Simulation summary

| Formula | Space group | Case | Functional | Distance from the Rh atom to its nearest neighbour, As (charge +1) [Å] | Displacement of the Rh atom from the lattice site (charge +1) [Å] |
|---|---|---|---|---|---|
| cubic indium arsenide | F-43m, #216 | In-site Rh (Rh(In)) | r2SCAN+rVV10 | 2.39 | 0.01 |